{"formula": "Fe1 Zn1", "sg": "Pm-3m", "xc": "HSE", "magnetization M [μB/atom]": 1.53}
{"formula": "Sc2CuO4", "sg": "P4/ncc", "xc": "r²SCAN", "remark": "not the ground state; without LO-TO splitting", "highest-frequency Γ mode without LO–TO splitting [1/cm]": 634}
{"formula": "MgCd2Zn3Se6", "sg": "Pmm2", "xc": "GGA-PBEsol", "electron effective mass m* [m_e]": 0.10}
{"formula": "C2 S1 Se1 Y4", "sg": "P-6m2", "xc": "PET-OMAD-S (machine-learned potential)", "frequency of the lowest Γ-point optical mode (negative values denote imaginary frequencies) [1/cm]": 68.38}